First-principles data

rMS-RPBEl gives Al3GaInP5 (Imm2, orthorhombic) a direction-averaged hole mass m_h (harmonic mean) of 0.328 m_0.
SG4 predicts that AgBSSe (I212121, orthorhombic) (remark: doubtful) has a direction-averaged hole mass m_h (harmonic mean) of 0.940 m_0.
r2SCAN meta-GGA predicts that TiZrHfTeO5 (P1, triclinic) has a direction-averaged hole mass m_h (harmonic mean) of 1.190 m_0.
TM predicts that AlCrBi2O6 (R3, rhombohedral) has a direction-averaged hole mass m_h (harmonic mean) of 2.080 m_0 and a maximum spin magnetic moment on a single atom of 2.736 μB.
r2SCAN+D3(BJ) predicts that PSCl (P3m1) has a direction-averaged hole mass m_h (harmonic mean) of 0.786 m_0.
DFT (PBEsol) gives Pb2CaTe3 (Immm, orthorhombic) a direction-averaged hole mass m_h (harmonic mean) of 0.153 m_0, a VRH shear modulus G of 24.38 GPa, a Hill-averaged Young's modulus of 61.63 GPa, a ν_H of 0.264 and an aggregate compressional wave velocity V_P of 3.285 km/s.
r2SCAN+D3(BJ) gives BiScSe2Cl2 (Cm, monoclinic) a direction-averaged hole mass m_h (harmonic mean) of 3.117 m_0, a maximum zone-centre phonon frequency ω_max of the modelled cell of 302.0 1/cm and a mixing enthalpy with respect to P63mc BiSeCl and P63mc ScSeCl of -25.16 meV/atom.
HSE06 hybrid DFT gives GaInCu2Se2S2 (Fmm2, orthorhombic) a direction-averaged hole mass m_h (harmonic mean) of 0.335 m_0 and a mixing enthalpy with respect to I-42m Cu2InGaS4 and I-42m Cu2InGaSe4 of 7.796 meV/atom.
r2SCAN meta-GGA gives Ba5N2S2 (C2/m, monoclinic) a direction-averaged hole mass m_h (harmonic mean) of 2.492 m_0 and a maximum zone-centre phonon frequency ω_max of the modelled cell of 348.8 1/cm.
r2SCAN-L gives Na4Be4As3P (I4mm) a direction-averaged hole mass m_h (harmonic mean) of 0.346 m_0 and a mixing enthalpy with respect to P4/nmm NaBeP and P4/nmm NaBeAs of 1.946 meV/atom.
DFT (PBEsol) gives CsCaLaI6 (P312) (remark: doubtful: two programs disagree under PBEsol) a direction-averaged hole mass m_h (harmonic mean) of 1.367 m_0.
r2SCAN meta-GGA gives SiSnGe2O8 (Imm2, orthorhombic) a direction-averaged hole mass m_h (harmonic mean) of 1.345 m_0.